Simulation summary

Task: estimate the DFT-PBEsol result for the PbSi3C4(11-20) surface (P3m1) (4.8 Å film).
Answer: surface energy 1.9 J m⁻²

Q: What does HSE06@PBE give for a two-dimensional crystal of ordered Al0.5In0.25Ga0.25Te0.25Se0.75 (Cm) (2 layers)?
A: The theoretical band gap is 2.1 eV.

Q: What does DFT-PBEsol give for the (11-20) surface of ZnSnN2 (zinc tin nitride) (P3m1) (6.8 Å film)?
A: The EA is 5.1 eV.

Q: What does HSEsol give for the ordered Mg0.25Cd0.25Zn0.5O(010) surface (Amm2) (8.0 Å film)?
A: The IP is 5.7 eV.

Task: estimate the DFT-PBE result for SbAs3 (R-3m).
Answer: mixing energy relative to Sb and As in the R-3m structure 9.859 meV atom⁻¹

Task: estimate the DFT-PBE result for RhCo (R-3m).
Answer: cell parameter a 2.642 angstrom and unit-cell parameter c 12.70 angstrom

Task: estimate the DFT-PBEsol result for ordered Hf0.25Zr0.25Ti0.5O2 (I-4).
Answer: ⟨ε∞⟩ 5.977, n_avg (long-wavelength limit, mean over directions) 2.445 and linear birefringence (e-ray index minus o-ray index) -0.195

Q: What does PET-OMAD-S (machine-learned potential) give for NbV2Si6 (C222)?
A: The lowest zone-center optical phonon frequency (negative if imaginary) is 157.1 cm⁻¹.

Task: estimate the HSE06+D3(BJ) result for a neutral vacant sodium site (Vac_{Na}) in NaSrAs (P-62m) (27-atom cell) (remark: doubtful).
Answer: total magnetic moment per cell 1 Bohr magnetons

Task: estimate the r2SCAN+D3(BJ) result for the tetragonal zirconium oxide(101) surface (14.7 Å film).
Answer: EA 2.9 eV
As measured, ZrO2 (phase not stated) has an electron affinity of 2.5 eV.

Task: estimate the DFT-PBEsol result for Na2TiO3 (C2/c).
Answer: ΔHf -2.5 eV per atom
When Na2TiO3 (cubic, Fm-3m) is measured, the formation enthalpy is -1552.7 kJ/mol (298 K).

Task: estimate the PBE+D3(BJ) result for a tantalum-for-zirconium substitution (Ta_{Zr}) in Hf2ZrSe6 (P-3m1) (1 in 4).
Answer: substitution energy E_sub 1.8 eV

Task: estimate the r2SCAN+rVV10 result for a zirconium-for-scandium substitution (Zr_{Sc}) (site 2 of 2) in ordered ScAuSn0.5Ge0.5 (P-4m2) (1 in 8) (remark: doubtful: it includes the strain energy of another functional's geometry).
Answer: substitution energy E_sub 1.1 eV

Q: What does r2SCAN+D3(BJ) give for a two-dimensional crystal of BiSbSeTe2 (P2/m) (2 layers) (remark: doubtful: the k-mesh, or the interpolation on it, may be too coarse)?
A: The cleaving energy is 0.3 J m⁻².

Q: What does MACE-MPA-0+D3(BJ) (machine-learned potential) give for Sb2SeTe2 (Pm)?
A: The ΔHf is -0.2 eV per atom.

Q: What does PBE+D3(BJ) give for a two-dimensional crystal of 1T-hafnium diselenide (2 layers)?
A: The average nearest-neighbor distance is 2.673 angstrom, the separation of the outermost nuclei along the surface normal is 9.272 angstrom and the mean spacing of neighbouring layers is 6.103 angstrom.